1. In2O3 in the amorphous state, O atom (bonded to 3 In; 3.77 Å from the defect) at an O vacancy with one H 2.8 Å away (charge -1; as H on metal; the missing O was bonded to 4 In; the metals nearest to the vacant site are In at 1.8 Å, In at 2.1 Å, In at 2.1 Å, In at 2.6 Å and In at 3.7 Å): LAK on r2SCAN geometries (remark: such values missed their lab check; a learned potential made the glass; it may ionize in a larger cell; metals trap two of the electrons, and in HSE06 such forms are almost never as stable as charge +1) NQCC C_Q for ¹⁷O 3.96 MHz
2. adsorbed N2H4 on Rh(211) with preadsorbed Cl at 5.6 atoms/nm², simulation cell of 1.07 nm² in the surface plane: rev-vdW-DF2 (remark: this method missed its lab check on clean surfaces) chemisorption or physisorption energy (negative if bound) -1.85 eV, adsorption energy relative to that on the clean surface (positive = destabilized) -0.07 eV
3. Ga-Zn-O in the amorphous phase (Ga:Zn at. ratio 1:1), O atom (bonded to 1 Ga and 2 Zn; 3.97 Å from the defect) at an O vacancy holding two H (charge 0; as two H on metals; the missing O was bonded to 1 Ga and 2 Zn; nearest metals Ga at 1.8 Å, Zn at 2.0 Å, Zn at 2.1 Å, Zn at 2.8 Å and Zn at 3.7 Å): HSE06 on r2SCAN geometries (remark: such values missed their lab check; a learned potential made the glass) NQCC C_Q for ¹⁷O 5.07 MHz
4. titanium disilicide (space group Fddd, orthorhombic), randomly distributed substitutional Ta on Ti sites, 11.9 defects per 100 lattice sites, i.e. 36% of the Ti sublattice, static lattice, directionally averaged: PBEsol + Kubo-Greenwood (remark: the extrapolation to zero broadening is over 20% unsure) residual resistivity ρ_0 13.4 uOhm cm, concentration-normalised residual resistivity of the defects 1.1 μΩ cm per % of sites
5. Cu (space group Fm-3m), solute Pt on the (111) surface, unreconstructed, with the B step (close-packed, with a triangular microfacet), on the vicinal (332) surface with terraces 11.7 Å wide, one Pt per 7.6 Å of step: RPBE on rescaled PBEsol geometries (remark: the same calculation in r2SCAN+rVV10 missed its lab check; the binding is too near zero to tell its sign) energy gain on moving from the preferred terrace site to the preferred step site (positive if more stable at the step) 0.05 eV, step energy change Δβ per unit length (Pt moved from terrace to step) -7 meV/Å, log10 of the step-to-terrace site occupancy ratio (most stable site of each, dilute Boltzmann estimate at 25 °C) 0.9, log10 of the step-to-terrace site occupancy ratio (most stable site of each, dilute Boltzmann estimate at 200 °C) 0.6, log10 of the step-to-terrace site occupancy ratio (most stable site of each, dilute Boltzmann estimate at 400 °C) 0.4
6. interstitial boron at the coincidence boundary between B20-type CoSi(001) and the N-terminated TiN(111) surface, areal solute density 1/1.15 nm⁻², commensurate 6:15 surface cells, θ = 0°, ε(TiN) = 1.5%, -2.4%: GGA-PBEsol (remark: not checked against measurements; an idealized interface, with no sites tried inside the TiN; the interface was relaxed in a higher electronic state) ground-state-site segregation energy from an interstitial site in bulk CoSi (negative if energetically favourable) -3.27 eV
7. non-crystalline In–Ga–Zn oxide with [In]:[Ga]:[Zn] = 2:1:2, O vacancy holding one H (charge +1): r²SCAN (remark: not checked against measurements; a learned potential made the glass; with the core hole its sign may differ; some sites include a lasting rearrangement of the glass) scatter (1σ) of the initial-state O 1s binding-energy shift among 21 sites, each averaged over the O within 4 Å of the defect, relative to the same atoms without it 0.09 eV
8. cobalt monosilicide (space group P2_13, cubic), randomly distributed substitutional B on Si sites, 6% Si-site defects, equivalent to 3.1 in every 100 lattice sites, spins initialized ferromagnetically: GGA-PBEsol d_min(B–B) 2.61 Å, minimum interatomic distance r_min for B-Si pairs 2.53 Å, minimum interatomic distance r_min for B-Co pairs 2.08 Å, d_min(Si–Si) 2.60 Å, minimum interatomic distance r_min for Si-Co pairs 2.22 Å, d_min(Co–Co) 2.49 Å
9. C_Si–H complex near the SiO2/4H-SiC(11-20) interface, depth 0.9 Å in 4H-SiC, interface 1: HSE06 (remark: one site in one model; not checked against measurements) binding energy E_b referenced to an isolated H atom, positive for a bound state, with the defect charge unchanged at +1 4.42 eV, binding energy E_b referenced to an isolated H atom, positive for a bound state, with the defect charge unchanged at -1 3.74 eV, H binding energy E_b (vs. free atom, positive = bound, E_F at the 4H-SiC VBM) 4.15 eV, BE w.r.t. free H atom (positive = bound, midgap E_F in 4H-SiC) 2.58 eV, BE w.r.t. free H atom (positive = bound, E_F at 4H-SiC CB edge) 3.74 eV
10. OH-terminated α-cristobalite SiO2(101) with 4.9 single Si-OH groups per nm², band of the Ge-O stretch of O bonded to Ge and Hf (mixed with the Hf-O stretch of O bonded to Ge and Hf; one mode per cell) at the reacting site after the step Ge-O-H* + HfCl4 → Ge-O-HfCl3* + HCl (earlier: GeCl4 binds at O-H and loses Cl as HCl, then H2O replaces the grafted group's Cl with OH, releasing HCl (three times)), lateral cell size 1.6 nm²: GGA-PBEsol (remark: not checked against measurements; the product may have lower forms) I_IR per cell (E ⊥ surface) 43 km/mol
11. HfZrO4 (space group Pc), Ga on Hf's site next to a vacancy of O, polar orthorhombic phase, Hf and Zr in alternate (001) planes, charge 0, spin 1/2, on the O site with 2 Hf and 1 Zr at a mean 2.11 Å, about C1 symmetry, nucleus: O with 1 Ga at 1.99 Å and 2 Zr at 2.01 to 2.13 Å, 1.99 Å from the atom with the most spin: DD-PBE0 on HSE06 geometries (remark: this charge is never the stable one) a_iso(¹⁷O) -28.8 MHz, ¹⁷O anisotropic HFCC A_aniso (A∥ = A_iso + 2A_aniso) -6.23 MHz, ¹⁷O quadrupole coupling constant -2.48 MHz, net unpaired spin inside the atomic Voronoi polyhedron 0.044 electrons
12. reaction Ru(tmm)(CO)3* → Ru(tmm)(CO)2* + CO* on Ru(10-15) precovered with 11.8 H per nm², 1.69 nm² cell, tmm: trimethylenemethane: r2SCAN+rVV10//rev-vdW-DF2 (remark: the same calculation in rev-vdW-DF2 missed its lab check on clean surfaces' barriers; the clean surface's value is doubtful) difference in gas-referenced transition-state energy between the covered and clean surfaces (covered − clean) 1.19 eV